Simulation summary

MoHfSi (P-62m) was studied in TASK, where its calculated band gap equals 0.00 eV.
A sheet of YHBrI (R3m) (2 layers) was studied in r2SCAN+D3(BJ) (remark: doubtful), where its electron affinity equals 2.96 eV.
A neutral H interstitial in RhPd8 (I4/mmm) (27-atom cell) was studied in HSEsol, where its density of states within about 0.4 eV of the Fermi level equals 1.211 states/eV per atom.
Neutral V(Au) in AuPt (P4/nmm) (36-atom supercell) was studied in HSE06 hybrid DFT, where its density of states within about 0.4 eV of the Fermi level equals 0.586 states/eV per atom.